{"formula": "abstraction HfF₄(g) + H(g) → HfF₃(g) + HF(g)", "xc": "ωB97X-D3(BJ)", "Hirshfeld charge q(Hf) in the first product [e]": 0.85, "distance between the newly bonded H and F atoms in the second product [Å]": 0.93, "Mayer's bond order for the new hydrogen-fluorine bond in the second-listed product": 0.97}